Relaxed structures from a DFT study of F2 adsorbed on bare β-Si3N4(0001)

They can include metastable forms and reference structures, such as a clean host or a free molecule. Learned potentials proposed many of the starting structures, and made any amorphous part.

A slab (F2H18N60Si45), relaxed in r2SCAN+rVV10 with the first 60 atoms held:
125
Lattice="13.1581 0 0 -6.5791 11.3953 0 0 0 24" pbc="T T F"
H 10.907 0.976 5
H 6.859 1.361 5
H 1.971 1.461 5
H 4.328 4.775 5
H 0.28 5.159 5
H 8.55 5.26 5
H -2.251 8.573 5
H 6.859 8.957 5
H 1.971 9.058 5
H 4.546 1.866 5.36
H -0.657 2.727 5.36
H 9.268 3.005 5.359
H -2.033 5.664 5.36
H 5.922 6.525 5.36
H 2.689 6.803 5.359
H 4.546 9.463 5.36
H -0.657 10.323 5.36
H -3.89 10.602 5.359
N 8.772 0 6.197
Si 10.487 0.212 6.197
Si 7.731 1.379 6.197
Si 1.52 2.207 6.197
N -0.203 2.392 6.197
N 4.609 2.426 6.197
N 8.752 2.779 6.197
N 2.193 3.798 6.197
Si 3.908 4.011 6.197
Si 1.152 5.177 6.197
Si 8.099 6.006 6.197
N -1.97 6.225 6.197
N 6.376 6.191 6.197
N 2.173 6.577 6.197
N -4.386 7.597 6.197
Si -2.672 7.809 6.197
Si 7.731 8.975 6.197
Si 1.52 9.804 6.197
N -0.203 9.989 6.197
N 4.609 10.023 6.197
N -4.406 10.375 6.197
N 4.386 0 7.649
N 10.985 1.02 7.649
N 1.97 1.372 7.649
N 6.782 1.406 7.649
Si 5.059 1.591 7.649
Si -1.152 2.42 7.649
Si 9.251 3.586 7.649
N -2.193 3.799 7.649
N 4.406 4.818 7.649
N 0.203 5.205 7.649
N 8.549 5.171 7.649
Si -1.52 5.389 7.649
Si 5.427 6.218 7.649
Si 2.672 7.384 7.649
N 4.386 7.597 7.649
N -2.173 8.617 7.649
N 1.97 8.969 7.649
N 6.782 9.003 7.649
Si 5.059 9.188 7.649
Si -1.152 10.017 7.649
Si -3.908 11.183 7.649
N 8.775 0.001 9.121
Si 10.511 0.181 9.074
Si 7.752 1.409 9.07
Si 1.481 2.179 9.121
N -0.235 2.365 9.101
N 4.651 2.413 9.107
N 8.743 2.821 9.111
N 2.194 3.78 9.114
Si 3.918 3.976 9.069
Si 1.171 5.189 9.068
Si 8.061 6.011 9.071
N -1.932 6.221 9.104
N 6.34 6.155 9.112
N 2.156 6.612 9.105
N 8.76 7.599 9.119
Si -2.67 7.785 9.068
Si 7.732 9.018 9.12
Si 1.487 9.805 9.07
N -0.231 9.956 9.108
N 4.645 10.008 9.108
N -4.408 10.411 9.096
N 10.906 1.05 10.539
N 6.819 1.343 10.542
N 4.313 4.815 10.545
N 0.234 5.119 10.534
N 8.587 5.234 10.542
N -2.252 8.624 10.542
N 2.007 9.033 10.544
N 4.403 -0.001 10.584
N 1.984 1.397 10.599
Si 5.083 1.583 10.625
Si -1.151 2.432 10.623
Si 9.251 3.621 10.629
N -2.194 3.815 10.591
Si -1.492 5.394 10.626
Si 5.396 6.192 10.631
Si 2.656 7.402 10.631
N 4.373 7.584 10.594
N 6.805 8.963 10.594
Si 5.074 9.167 10.635
Si -1.168 9.996 10.63
Si -3.897 11.177 10.621
Si 10.43 0.019 11.798
Si 7.939 1.488 11.805
Si 3.833 3.764 11.799
Si 1.386 5.221 11.781
Si 7.913 6.16 11.804
Si -2.754 7.573 11.784
Si 1.347 9.97 11.796
N -0.23 2.355 11.988
N 4.679 2.416 12.015
N 8.762 2.841 12.033
N 6.324 6.121 12.018
N -1.904 6.228 12.013
N 2.138 6.62 12.014
N -0.238 9.977 12.026
N 4.52 9.981 11.991
N -4.346 10.31 11.95
Si 1.401 2.17 12.082
Si 7.774 9.049 12.067
N 2.185 3.792 12.237
N 8.77 7.562 12.248
N 8.752 0.032 12.266
F 1.939 1.404 13.344
F 6.825 9.014 13.319

A slab (F2H18N60Si45), relaxed in r2SCAN+rVV10 with the first 60 atoms held:
125
Lattice="13.1581 0 0 -6.5791 11.3953 0 0 0 24" pbc="T T F"
H 10.907 0.976 5
H 6.859 1.361 5
H 1.971 1.461 5
H 4.328 4.775 5
H 0.28 5.159 5
H 8.55 5.26 5
H -2.251 8.573 5
H 6.859 8.957 5
H 1.971 9.058 5
H 4.546 1.866 5.36
H -0.657 2.727 5.36
H 9.268 3.005 5.359
H -2.033 5.664 5.36
H 5.922 6.525 5.36
H 2.689 6.803 5.359
H 4.546 9.463 5.36
H -0.657 10.323 5.36
H -3.89 10.602 5.359
N 8.772 0 6.197
Si 10.487 0.212 6.197
Si 7.731 1.379 6.197
Si 1.52 2.207 6.197
N -0.203 2.392 6.197
N 4.609 2.426 6.197
N 8.752 2.779 6.197
N 2.193 3.798 6.197
Si 3.908 4.011 6.197
Si 1.152 5.177 6.197
Si 8.099 6.006 6.197
N -1.97 6.225 6.197
N 6.376 6.191 6.197
N 2.173 6.577 6.197
N -4.386 7.597 6.197
Si -2.672 7.809 6.197
Si 7.731 8.975 6.197
Si 1.52 9.804 6.197
N -0.203 9.989 6.197
N 4.609 10.023 6.197
N -4.406 10.375 6.197
N 4.386 0 7.649
N 10.985 1.02 7.649
N 1.97 1.372 7.649
N 6.782 1.406 7.649
Si 5.059 1.591 7.649
Si -1.152 2.42 7.649
Si 9.251 3.586 7.649
N -2.193 3.799 7.649
N 4.406 4.818 7.649
N 0.203 5.205 7.649
N 8.549 5.171 7.649
Si -1.52 5.389 7.649
Si 5.427 6.218 7.649
Si 2.672 7.384 7.649
N 4.386 7.597 7.649
N -2.173 8.617 7.649
N 1.97 8.969 7.649
N 6.782 9.003 7.649
Si 5.059 9.188 7.649
Si -1.152 10.017 7.649
Si -3.908 11.183 7.649
N 8.783 0.004 9.117
Si 10.512 0.188 9.078
Si 7.747 1.409 9.073
Si 1.502 2.208 9.075
N -0.224 2.37 9.107
N 4.654 2.413 9.109
N 8.746 2.822 9.114
N 2.204 3.804 9.135
Si 3.952 3.989 9.134
Si 1.176 5.184 9.058
Si 8.06 6.006 9.075
N -1.923 6.219 9.112
N 6.339 6.168 9.114
N 2.149 6.62 9.111
N 8.767 7.596 9.122
Si -2.663 7.784 9.072
Si 7.742 9.003 9.075
Si 1.487 9.822 9.062
N -0.227 9.949 9.108
N 4.652 10.008 9.12
N -4.418 10.408 9.106
N 6.814 1.311 10.53
N 2.03 1.412 10.526
N 0.25 5.177 10.533
N 8.616 5.241 10.542
Si 2.679 7.456 10.541
N -2.249 8.62 10.54
N 2.008 9.047 10.546
N 10.921 1.038 10.551
Si 5.064 1.573 10.636
Si -1.152 2.417 10.632
Si 9.261 3.614 10.633
N -2.177 3.805 10.592
N 4.347 4.816 10.612
Si -1.505 5.391 10.634
Si 5.405 6.193 10.647
N 4.366 7.599 10.629
N 6.813 8.943 10.553
Si -1.174 9.998 10.627
Si -3.894 11.192 10.625
N -2.188 11.374 10.561
Si 5.085 9.188 10.653
Si 7.914 1.497 11.799
Si 1.402 2.322 11.8
Si 1.338 5.045 11.794
Si 7.949 6.173 11.793
Si -2.678 7.581 11.804
Si -5.191 9.059 11.799
Si 1.318 9.991 11.789
Si 3.853 11.39 11.797
N -0.187 2.444 12.011
N 4.694 2.363 12.026
N 8.767 2.83 12.033
N -1.906 6.201 12.047
N 6.378 6.29 12.008
N 1.999 6.597 11.963
N -0.258 9.949 12.04
N 4.611 10.003 12.043
N -4.388 10.421 12.036
Si 4.091 3.864 12.083
N 8.753 0.027 12.255
N 2.259 3.736 12.28
N -4.348 7.609 12.266
F 2.853 6.809 13.078
F 4.452 4.73 13.349

A slab (F2H18N60Si45), relaxed in r2SCAN+rVV10 with the first 60 atoms held:
125
Lattice="13.1581 0 0 -6.5791 11.3953 0 0 0 24" pbc="T T F"
H 10.907 0.976 5
H 6.859 1.361 5
H 1.971 1.461 5
H 4.328 4.775 5
H 0.28 5.159 5
H 8.55 5.26 5
H -2.251 8.573 5
H 6.859 8.957 5
H 1.971 9.058 5
H 4.546 1.866 5.36
H -0.657 2.727 5.36
H 9.268 3.005 5.359
H -2.033 5.664 5.36
H 5.922 6.525 5.36
H 2.689 6.803 5.359
H 4.546 9.463 5.36
H -0.657 10.323 5.36
H -3.89 10.602 5.359
N 8.772 0 6.197
Si 10.487 0.212 6.197
Si 7.731 1.379 6.197
Si 1.52 2.207 6.197
N -0.203 2.392 6.197
N 4.609 2.426 6.197
N 8.752 2.779 6.197
N 2.193 3.798 6.197
Si 3.908 4.011 6.197
Si 1.152 5.177 6.197
Si 8.099 6.006 6.197
N -1.97 6.225 6.197
N 6.376 6.191 6.197
N 2.173 6.577 6.197
N -4.386 7.597 6.197
Si -2.672 7.809 6.197
Si 7.731 8.975 6.197
Si 1.52 9.804 6.197
N -0.203 9.989 6.197
N 4.609 10.023 6.197
N -4.406 10.375 6.197
N 4.386 0 7.649
N 10.985 1.02 7.649
N 1.97 1.372 7.649
N 6.782 1.406 7.649
Si 5.059 1.591 7.649
Si -1.152 2.42 7.649
Si 9.251 3.586 7.649
N -2.193 3.799 7.649
N 4.406 4.818 7.649
N 0.203 5.205 7.649
N 8.549 5.171 7.649
Si -1.52 5.389 7.649
Si 5.427 6.218 7.649
Si 2.672 7.384 7.649
N 4.386 7.597 7.649
N -2.173 8.617 7.649
N 1.97 8.969 7.649
N 6.782 9.003 7.649
Si 5.059 9.188 7.649
Si -1.152 10.017 7.649
Si -3.908 11.183 7.649
N 8.773 0.004 9.123
Si 10.505 0.179 9.07
Si 7.747 1.409 9.074
Si 1.49 2.192 9.109
N -0.23 2.365 9.096
N 4.643 2.406 9.115
N 8.748 2.819 9.115
N 2.2 3.782 9.118
Si 3.923 3.981 9.074
Si 1.176 5.188 9.067
Si 8.066 6.008 9.073
N -1.927 6.221 9.111
N 6.346 6.16 9.111
N 2.155 6.614 9.109
N 8.76 7.597 9.123
Si -2.671 7.788 9.072
Si 7.731 9.005 9.114
Si 1.488 9.806 9.072
N -0.235 9.96 9.114
N 4.651 10.013 9.109
N -4.414 10.407 9.092
N 10.917 1.043 10.538
N 6.808 1.341 10.545
N 4.32 4.831 10.542
N 0.242 5.095 10.536
N 8.611 5.231 10.537
N -2.269 8.631 10.549
N 2.012 9.039 10.539
N 1.958 1.389 10.593
Si 5.075 1.586 10.641
Si -1.171 2.425 10.575
Si 9.251 3.614 10.635
N -2.18 3.808 10.612
Si -1.476 5.395 10.631
Si 5.406 6.205 10.633
Si 2.667 7.413 10.632
N 4.383 7.593 10.585
N 6.81 8.982 10.6
Si 5.065 9.178 10.64
Si -1.166 9.987 10.639
Si -3.897 11.188 10.577
N -2.193 11.385 10.617
Si 10.42 0.007 11.795
Si 7.934 1.483 11.803
Si 3.849 3.789 11.797
Si 1.395 5.261 11.772
Si 7.932 6.141 11.802
Si -2.716 7.544 11.777
Si 1.338 9.956 11.796
N -4.467 10.346 11.927
N -0.207 2.289 11.963
N 4.636 2.413 12.026
N 8.766 2.829 12.037
N -1.877 6.206 12.035
N 6.348 6.161 12.017
N 2.156 6.643 12.027
N -0.244 9.967 12.04
N 4.535 9.987 12.007
Si 1.478 2.193 12.07
Si 7.743 8.969 12.071
N 2.181 3.816 12.233
N -4.357 7.557 12.248
N 8.745 0.023 12.26
F 1.949 1.42 13.349
F 6.837 8.967 13.349
